Computed values

At the PBEsol on r2SCAN geometries level, Co_Ru in Ru2Al3 in I4/mmm, no. 139 (rich limits set by the pure elements or spontaneous vacancies, ignoring other compounds) (remark: not checked against measurements) shows a solution energy (Ru-rich, Co from bulk Co) of 0.41 eV and a solution energy (Al-rich, Co from bulk Co) of -1.26 eV.
According to r2SCAN+rVV10, one Ar atom in LaAlO3 (amorphous) (at one cell's lowest site, centred 2.37 Å from the nearest atom of the undisturbed glass, closest contact Ar to O 2.74 Å) (remark: not checked against measurements; a learned potential made the glass) has a solution energy (from the free gas, negative if bound) of 0.51 eV and a zero-point correction to the solution energy of 0.03 eV.
At the r²SCAN level, Ca_Ti in Ti5Si3 in P63/mcm, no. 193 (the lowest of the inequivalent sites) (remark: not checked against measurements) shows a solution energy (against bulk Ca and bulk Ti) of 2.09 eV.
At the PBEsol on r2SCAN geometries level, Si_Ir in IrO2 in P42/mnm, no. 136 (rich limits set by the pure elements or spontaneous vacancies, ignoring other compounds) (remark: not checked against measurements) shows a solution energy (Ir-rich, Si from bulk Si) of -4.68 eV and a solution energy (O-rich, Si from bulk Si) of -7.33 eV.
At the r²SCAN level, Pd_Mo in Mo2C in Pbcn, no. 60 (rich limits set by the pure elements or spontaneous vacancies, ignoring other compounds) (remark: not checked against measurements) shows a solution energy (Mo-rich, Pd from bulk Pd) of 1.50 eV and a solution energy (C-rich, Pd from bulk Pd) of 1.25 eV.
At the optB86b-vdW on r2SCAN geometries level, Os_Ta in TaN in P-62m, no. 189 (the lowest of the inequivalent sites) (remark: not checked against measurements; may not be converged with the cell's size) shows a solution energy (against bulk Os and bulk Ta) of 3.97 eV.
At the optB86b-vdW on r2SCAN geometries level, Sb on Ti's site in Ti2N in P42/mnm (remark: not checked against measurements; may not be converged with the cell's size) shows a solution energy (against bulk Sb and bulk Ti) of 4.33 eV.
According to r²SCAN, Ar trapped at a vacancy of Si in IrSi in Pnma (Ar next to 6 Ir and 2 Si, including the vacancy's formation, Ar taken from Ar gas, removed Si referred to the pure element) (remark: not checked against measurements) has a solution energy (without zero-point energy) of 8.25 eV and a solution energy (with zero-point energy) of 8.29 eV.
At the RPBE on r2SCAN geometries level, In_Mo in MoP in P-6m2, no. 187 (remark: not checked against measurements) shows a solution energy (against bulk In and bulk Mo) of 4.16 eV.
At the HSE06 on r2SCAN geometries level, a single interstitial Rh atom in a-As2Se3 (charge +3, Fermi level at mid-gap, mean over cells' lowest sites) (remark: not checked against measurements; a learned potential made the glass; the guest binds to a flaw of the glass in some cells) shows a solution energy (against a free Rh atom) of -3.89 eV.
At the r2SCAN+rVV10 on r2SCAN geometries level, a single interstitial Co atom in a-AlN (charge 0, mean over cells' lowest sites) (remark: not checked against measurements; a learned potential made the glass) shows a solution energy (against bulk Co) of 1.67 eV and a solution energy (against a free Co atom) of -3.22 eV.
At the RPBE on r2SCAN geometries level, Mg_Mo in MoSi2 in I4/mmm, no. 139 (rich limits set by the pure elements or spontaneous vacancies, ignoring other compounds) (remark: not checked against measurements; may not be converged with the cell's size) shows a solution energy (Mo-rich, Mg from bulk Mg) of 3.28 eV and a solution energy (Si-rich, Mg from bulk Mg) of 1.90 eV.
According to r²SCAN, substitutional vanadium on the Al site in CuAl2 in I4/mcm, no. 140 (rich limits set by the pure elements or spontaneous vacancies, ignoring other compounds) (remark: not checked against measurements) has a solution energy (Cu-rich, V from bulk V) of 0.04 eV and a solution energy (Al-rich, V from bulk V) of 0.28 eV.
At the r²SCAN level, Sb_C in Ti2CN in I41/amd, no. 141 (an ordered alloy) (remark: not checked against measurements) shows a solution energy (against bulk Sb and diamond) of 8.72 eV.
At the r²SCAN level, the V_B–F complex in TaB2 in P6/mmm, no. 191 (F next to 1 B, including the vacancy's formation, F taken from HF with release of H2, removed B referred to the pure element) (remark: not checked against measurements; the real crystal is probably full of vacancies, unlike this ideal one) shows a solution energy (without zero-point energy) of 3.65 eV and a solution energy (with zero-point energy) of 3.61 eV.
According to PBEsol on rescaled r2SCAN geometries, interstitial Br in TaC in Fm-3m (most stable site, Br takes a site of C and pushes that atom out, Br next to 6 C and 6 Ta, host C displaced off the lattice sites, Br taken from Br2 gas) (remark: not checked against measurements; the small cell strains the interstitial, raising its energy) has a solution energy (without zero-point energy) of 10.35 eV and a solution energy (with zero-point energy from r2SCAN) of 10.39 eV.